Within DFT (r2SCAN), CsRb3Mg2Sn2 in Pm is found to have a Mg quadrupolar coupling constant C_Q (absolute value) of 19.4 MHz and a frequency of the uppermost Mg NQR line of 5.82 MHz. Within r²SCAN+rVV10, Cs3AlSb2 in Ibam is found to have a theoretical direct band gap with SOC of 0.90 eV. KNbMoO6 in P3 was studied in hybrid DFT (HSE06), where its theoretical VBM–CBM gap equals 4.71 eV. Within r²SCAN+rVV10, TlCdTeBr in P3m1 is found to have an energy above the convex hull of 70 meV per atom, a cohesive energy E_c of 2.58 eV atom⁻¹, a crystallographic density D_x of 6.12 g/cm^3 and a formation energy per atom including spin-orbit coupling of -0.623 eV atom⁻¹. Measurements on GeS (alpha-SnS type, Pnma) find a bulk modulus of 40.7 GPa. Measurements on GeS (amorphous) find a density of 3.31 g/cm³ (freshly precipitated powder). Within r²SCAN+rVV10, GeS in P3m1 is found to have a shear elastic modulus of 17.0 GPa, a Young's modulus of elasticity of 41.9 GPa, a Poisson's ratio of 0.23, a crystallographic density D_x of 3.66 g/cm^3, a bulk modulus of 19.1 GPa and a universal elastic anisotropy index of 3.6. Th2CCl3 in C2/m was studied in r²SCAN+rVV10, where its theoretical direct band gap with SOC equals 0.64 eV. Within DFT (r2SCAN), sodium aluminum tungstate (NaAlW2O8) in C2/c is found to have an elastic modulus c44 of 29.2 GPa, an elastic modulus c55 of 24.7 GPa, an elastic modulus c66 of 32.0 GPa, an elastic modulus c15 of -0.5 GPa, an elastic modulus c25 of -16.3 GPa and an elastic modulus c35 of -8.0 GPa. Cs3PbF6 in P21/c was studied in DFT (r2SCAN), where its mean Bader charge on cesium atoms equals 0.92 e, its mean Bader charge on lead atoms equals 1.95 e and its mean Bader charge on fluorine atoms equals -0.79 e. Pt2TiAl in Pmmm was studied in DFT (r2SCAN), where its elastic modulus c44 equals 101 GPa, its elastic modulus c55 equals 114 GPa and its elastic modulus c66 equals 82.0 GPa. Sr4AlSi3 in Pmm2 was studied in DFT (r2SCAN) (remark: metallic, and in good metals electrons carry most of the heat), where its ratio of bulk to shear moduli (K/G) equals 1.33, its longitudinal acoustic velocity equals 5.07 km/s, its transverse acoustic velocity equals 3.11 km/s, its average acoustic velocity equals 3.43 km/s, its T_Debye equals 332 K and its minimum lattice contribution to the thermal conductivity equals 0.66 W/(m·K). Within r²SCAN+rVV10, ZnInGaTe2Se2 in C2 is found to have an electric field gradient (EFG) V_zz at tellurium nuclei of -28.5 ×10²¹ V/m², an asymmetry parameter η of the Te EFG tensor of 0.48, an electric field gradient (EFG) V_zz at selenium nuclei of -19.6 ×10²¹ V/m² and an asymmetry parameter η of the Se EFG tensor of 0.39. C9H17NO6 in P21 was studied in hybrid DFT (HSE06), where its theoretical minimum vertical gap between the valence and conduction bands equals 6.50 eV and its theoretical E_g (with SOC) equals 6.50 eV.